Calculated properties

Q: What does HSE06 + Boltzmann transport with a constant mean free path give for LaPtAl in Pnma (r2SCAN structure, axes b < a < c) (remark: not checked against measurements)?
A: The [ρ(B) − ρ(0)]/ρ(0) (orbital, B ⊥ J, mean of three axes, Bλ = 100 T nm) is 3.6 %, the [ρ(B) − ρ(0)]/ρ(0) (orbital, B ⊥ J, mean of three axes, Bλ = 1000 T nm) is 87 %, the orbital magnetoresistance with field parallel to current (average of three axes, B times mean free path = 100 T nm) is 1.8 % and the orbital magnetoresistance with field parallel to current (average of three axes, B times mean free path = 1000 T nm) is 32 %.

Task: estimate the LDA result for zincblende Al0.83Sc0.17N with 12.5% In cation substitution (unstressed, disorder represented by a single Al34Sc8In6N48 quasirandom cell) (remark: not checked against measurements).
Answer: a lattice parameter 4.490 Å

Q: What does ωB97M-V//ωB97X-D3(BJ) give for the electron-induced heterolytic cleavage BiF3 → BiF2⁺ + F⁻ in the gas phase (remark: not checked against measurements)?
A: The thermochemical reaction threshold ΔE(0 K) is 9.77 eV.

Task: estimate the r2SCAN+rVV10 result for orthorhombic Pca2_1 Hf0.5Zr0.5O2 doped with Ge on 3.12% of the cation sites, with uncompensated vacancies on 1.56% of the O sites (fully relaxed, one Zr16Hf15GeO63 SQS, uniform switching through the tetragonal P4_2/nmc structure).
Answer: average displacement of the anions with respect to the cations 0.513 Å and anion effective charge Z_eff averaged over its displacement -2.00 e

Task: estimate the harmonic transition-state theory on optB88-vdW//rev-vdW-DF2 result for dissociation of adsorbed Al(CH3)I into adsorbed Al(CH3) and an adsorbed I atom on Al-terminated γ-TiAl(110) (remark: the same calculation in rev-vdW-DF2 missed its lab check on barriers).
Answer: log10 of the forward rate constant in s⁻¹ at 200 °C 12.2, log10 of the forward rate constant in s⁻¹ at 300 °C 12.2, log10 of the forward rate constant in s⁻¹ at 400 °C 12.2 and base-10 logarithm of the per-site reverse rate constant in s⁻¹ at 300 °C and unit coverages 11.6

Task: estimate the HSE result for O vacancy with added H near the amorphous SiO2/amorphous InGaZnO4 interface (a-SiO2 side of interface 1, d = 5.6 Å) (remark: one site in one model; shallow levels aren't counted; the passivant doesn't stay bonded at the defect; its depth differs with its charge).
Answer: stable charge state at the a-InGaZnO4 VBM 3 e and stable charge state with the Fermi level at the conduction band minimum of a-InGaZnO4 1 e

Q: What does HSE06 + Boltzmann transport with a constant mean free path give for Hf2Rh in Fd-3m (after r2SCAN structural relaxation) (remark: not checked against measurements)?
A: The [ρ(B) − ρ(0)]/ρ(0) (orbital, B ⊥ J, mean of three axes, Bλ = 100 T nm) is 2.4 %, the [ρ(B) − ρ(0)]/ρ(0) (orbital, B ⊥ J, mean of three axes, Bλ = 1000 T nm) is 45 %, the orbital magnetoresistance with field parallel to current (average of three axes, B times mean free path = 100 T nm) is 0.46 % and the orbital magnetoresistance with field parallel to current (average of three axes, B times mean free path = 1000 T nm) is 5.2 %.

Task: estimate the PBE0-D3(BJ)//ωB97X-D3(BJ) result for the gas-phase dissociative ionization e⁻ + IrMeF → IrF + CH3⁺ + 2 e⁻ (remark: not checked against measurements; includes a large, rough spin-orbit shift; a ground state's spin is unsure).
Answer: thermochemical reaction threshold ΔE(0 K) 12.85 eV